DFT results

Compound	Space group	System	Method	Remark	Result
AuAl	P2_1/m	off-stoichiometric, +0.2 at.% Al, cell angle beta = 92 deg	PBEsol + transition-state theory with r2SCAN vibrations	the same calculation in r2SCAN missed its lab check on diffusion in compounds; a lower path may exist	Arrhenius activation energy at 300 °C of the net-transport (not tracer) diffusivity of Au (across (100)) 1.74 eV; log10 of the net-transport (not tracer) diffusivity of Au in cm²/s at 100 °C (across (100)) -25.9; log10 of the net-transport (not tracer) diffusivity of Au in cm²/s at 300 °C (across (100)) -17.7; log10 of the net-transport (not tracer) diffusivity of Au in cm²/s at 400 °C (across (100)) -15.5
AuAl2	Fm-3m	off-stoichiometric, +0.2 at.% Al	r2SCAN + transition-state theory with r2SCAN vibrations	this method missed its lab check on diffusion in compounds; a lower path may exist	Arrhenius activation energy at 300 °C of the net-transport (not tracer) diffusivity of Au 2.72 eV; log10 of the net-transport (not tracer) diffusivity of Au in cm²/s at 100 °C -39.0; log10 of the net-transport (not tracer) diffusivity of Au in cm²/s at 300 °C -26.2; log10 of the net-transport (not tracer) diffusivity of Au in cm²/s at 400 °C -22.7; prefactor of the net-transport (not tracer) diffusivity of Au 0.005 cm²/s; activation volume of the net-transport (not tracer) diffusivity of Au 0.56 atomic volumes